Computed values

[hybrid DFT (HSE06)] Lu2ZrIn (P4/mmm), on the lattice of Sc2ZrIn: electronic DOS in a window of about ±0.2 eV centered on the Fermi energy = 0.619 states/eV per atom
[DFT (r2SCAN)] Na6B2AsP3 (R3): enthalpy of formation = -0.46 eV/atom
[DFT (r2SCAN)] ZnHg4SSeTe3 (Cm, #8), on the lattice of CdHg4SSeTe3 (remark: without LO-TO splitting): top zone-centre optical mode = 220 cm^-1
[DFT (r2SCAN)] WTiGe2 (P-6m2, #187): intrinsic resistivity at 300 K = 19.9 micro-ohm cm